Simulation summary

## PtAuSbO6 [No. 15]
r2SCAN results
calculated min. direct gap (incl. SOC): 0.39 eV

## Ag2TeSeS2 [No. 9]
r2SCAN+rVV10 results
calculated min. direct gap (incl. SOC): 1.22 eV